Formula, Case, Functional, Remark, Result
Heusler YAg2In, -, RPBE + Boltzmann transport with electron-phonon scattering, the same calculation in r2SCAN missed its lab check on Hall coefficients for a constant mean free path; may not be converged, ordinary Hall coefficient R0 in the weak-field limit at 295 K (negative for electron-like carriers) 0.177 ×10⁻¹⁰ m³/C; Hall mobility limited by electron-phonon scattering at T = 295 K 0.79 cm²/(V s)
am-InGaZnO4, "O atom (neighbours Ga at 1.90 Å (which has 5 O), Zn at 1.98 Å (3 O), In at 2.19 Å (4 O), In at 2.42 Å (4 O); 2.84 Å from the defect) at an O vacancy (charge +1; the missing O was bonded to 2 In, 1 Ga and 1 Zn; nearest metals Zn at 2.2 Å, In at 2.2 Å, In at 2.4 Å, Ga at 2.8 Å and Zn at 3.2 Å)", LAK on r2SCAN geometries, not checked against measurements; a learned potential made the glass; it may ionize in a larger cell; this form is never the stable one in HSE06, ¹⁷O isotropic hyperfine coupling constant -110 MHz; smallest-magnitude principal component of the oxygen-17 hyperfine interaction -99.0 MHz; principal ¹⁷O hyperfine coupling constant of intermediate magnitude -99.0 MHz; largest-magnitude principal value of the ¹⁷O hyperfine tensor -131 MHz
(101) surface of α-cristobalite SiO2 with a single-silanol density of 4.9 nm⁻², "O atom (in C9H17HfN2O3; bonded to O and C; accepting an H bond from O) of the adsorbed product of the step O-Hf(C5H5)(NMe2)2* + O3 → O-Hf(NMe2)2(C5H5O3)* (earlier: HfCp(NMe2)3 binds at O-H and loses NMe2 as HNMe2), coverage 0.61 per nm²", r2SCAN ΔSCF on r2SCAN+rVV10 geometries, "not checked against measurements; the product may have lower forms; less sure, as electrons probably drifted into a level that the hole pulls down", O 1s core-level shift with respect to O bound to another O in gaseous O3 -2.60 eV; ΔBE_final-state(O 1s) relative to O bonded to O in O3(g) -1.88 eV
unmodified β-Ga2O3(010) surface, "reaction Ga(tfac)2* + Htfac(g) → Ga(tfac)3* + H* (on O) (tfac = trifluoroacetylacetonate) at a top Ga atom (originally bonded to 3 O), 1.37 nm² cell", rev-vdW-DF2//r2SCAN+rVV10, "not checked against measurements; a state may be metastable; crowded by its periodic images; the surface is metastable, as it has a lower form", ligand-uptake reaction energy -1.73 eV
EtOH adsorbed on bare monoclinic ZrO2(-111), "coverage 0.75 per nm², intact", r2SCAN+rVV10, -, adsorption energy (negative if bound) -1.50 eV
mono-H-terminated Si(100)-(2×1) (one H bonded to each dimer atom), "etch step (*Si)2(*SiH)SiH + CF2(g) → (*Si)2SiH-CF2-*SiH (CF2 inserting into the Si-Si dimer bond), 1.18 nm² cell", HSE06-D3(BJ)//r2SCAN+rVV10 with a ωB97M-V cluster correction, not checked against measurements, "adsorption energy E_ads prior to reaction, with negative values for exothermic adsorption -0.15 eV; reaction energy referenced to the separated reactants -2.35 eV"
Sr-doped polar orthorhombic HfO2 (Pca2₁) with Sr on 3.12% of cation sites and charge-compensating vacancies on 1.56% of O sites, "(001) film at +3% biaxial strain, one quasi-random Hf31SrO63 cell, single domain, axis 1 the long one and 3 along the polarization as counted from fluorite", LDA, not checked against measurements, elastic stiffness C11 223 GPa; elastic stiffness C22 346 GPa; elastic stiffness C33 330 GPa; elastic stiffness C23 100 GPa; elastic stiffness C13 67 GPa; elastic stiffness C12 55 GPa
an isolated pair of neutral Fe and Cu atoms, "lowest electronic state found, spin-unrestricted", scalar-relativistic ωB97M-V, unlike r2SCAN's, net number of unpaired electrons at 1.8 Å 3; net number of unpaired electrons at 2 Å 3